We ran PET-MAD-S 1.6 (machine-learned potential) on Al2In5As4P3 (R3m) (+6.75% shear strain between [1-100] and [0001]) and found that its E_strained − E_unstrained is 10.56 meV per atom and its tangential stress is 1.956 GPa.

We ran r2SCAN on Co3IrHf2 (R-3m) (remark: doubtful: the cells may be in different spin or electronic states, so their differences needn't come from the stated change) and found that its ΔH_f is -0.5 eV per atom.

When AlAuSr2 (R3m) (on the lattice of Sr2PdAl) is calculated with r2SCAN (remark: doubtful), the intraband plasma energy for polarisation parallel to the c axis is 2.171 eV.

When SnAuNi (I4/mmm) (+0.75% uniaxial strain along [100]) is calculated with HSE06, the volume is 17 Å3/atom.

When HgHBr (P1) (on the lattice of HgHI) is calculated with r2SCAN50, the calculated band gap is 4.3 eV.

When Zr2Ti2SiGe (Imma) is calculated with PET-OMAD-S (machine-learned potential), the ΔH_f is -0.8 eV per atom.

We ran PET-MAD-S 1.6 (machine-learned potential) on SnCdRbCsCl6 (R3) and found that its ΔH_f is -1.7 eV per atom.

When Ba2Nb2O7 (C2/m) (-1.5% uniaxial strain along [010]) is calculated with evGW0@r2SCAN, the calculated smallest direct gap is 5.955 eV.

We ran HSE06 on HgSnCs2Br6 (R-3) and found that its ΔH_f is -1.3 eV per atom.

When CdAg2SiS3Se (Cm) is calculated with LDA, the volume is 22 Å3/atom.

We ran r2SCAN on Ta2NbMo3 (R-3m) (on the lattice of Hf2NbMo3) and found that its calculated band gap is 0.0 eV.

We ran PET-OMAD-S (machine-learned potential) on Mo (Pm-3n) and found that its isotropic aggregate V_P is 6.069 km s⁻¹, its S-wave velocity of the polycrystalline material is 2.950 km s⁻¹ and its Θ_D (elastic) is 395.4 K. Experimentally, Mo (Im-3m) has a longitudinal speed of sound of 6.29 km/s (293 K) and a transverse speed of sound of 3350 m/s (298 K). Experimentally, Mo (bcc, Im-3m) has a Debye temperature of 450 K.

We ran PET-OMat-S (machine-learned potential) on Cu2MoMg (P4/mmm) and found that its ΔH_f is 0.1 eV per atom.

We ran r2SCAN on ordered Hf0.5Zr0.5RhAs (R3m) (on the lattice of HfZrRh2Sb2) and found that its average distance from each atom to its closest neighbor is 2.701 angstrom and its average distance from the As site to its 4 nearest neighbors is 2.719 angstrom.

When ZnMg2N2 (I4/mmm) is calculated with PBEsol on HSE06 bands+SOC, the orientation-averaged electron mobility at 300 K is 214.8 cm² V⁻¹ s⁻¹, the μ_e,ab (300 K) is 193.0 cm² V⁻¹ s⁻¹, the mobility of electrons parallel to the c axis at T = 300 K is 258.4 cm² V⁻¹ s⁻¹, the mean mobility of electrons parallel to the strained plane at T = 300 K is 225.7 cm² V⁻¹ s⁻¹, the electron mobility μ_e normal to the strain plane at 300 K is 193.0 cm² V⁻¹ s⁻¹ and the 300 K hole mobility μ_p, avg. over crystal directions is 27.98 cm² V⁻¹ s⁻¹.

We ran HSEsol on Ga2ZnAuLa (I-4m2) and found that its volume is 20 Å3/atom.

When ordered YIn1.5Ga1.5Sb4 (P3m1) is calculated with PBEsol (remark: without LO-TO splitting), the highest Γ-point phonon frequency is 209 cm^-1.

We ran SCAN+rVV10 on ScPd2Mg2 (P-3m1) and found that its volume is 19 Å3/atom.

When fcc calcium (Fm-3m) (+3% uniaxial strain along [111]) is calculated with r2SCAN, the N(E) within ~0.2 eV of E_F is 1.159 states/eV per atom, the average Fermi velocity is 4.616 10⁵ m/s, the Drude ħω_p (rms average over x, y and z) is 4.696 eV, the ħω_p,ab is 4.773 eV, the intraband plasma energy for polarisation parallel to the c axis is 4.539 eV and the ⟨ρλ⟩ (orientational average) is 12.81 10⁻¹⁶ Ω m².

When ordered Ga0.4Al0.6Sb (I-4m2) is calculated with PBEsol (remark: without LO-TO splitting), the highest Γ-point phonon frequency is 335 cm^-1.

We ran PET-OMAD-S (machine-learned potential) on NbTi3N4 (Pm-3m) and found that its ΔH_f is -1.8 eV per atom.

When ZnCoTi (Cmcm) is calculated with PBEsol, the Θ_D (elastic) is 447.7 K.

We ran HSE06 on TiRhCuGa (F-43m) (+2.4% biaxial strain in the (111) plane) and found that its lowest q = 0 optical phonon frequency ν_opt (minus sign if imaginary) is 78.68 cm^-1.

When ordered Cd0.2Mg0.2Zn0.6S0.4Te0.6 (Cm) is calculated with r2SCAN, the average distance between Zn and its 4 nearest neighbours is 2.565 angstrom and the average distance between Mg and its 4 nearest neighbours is 2.569 angstrom.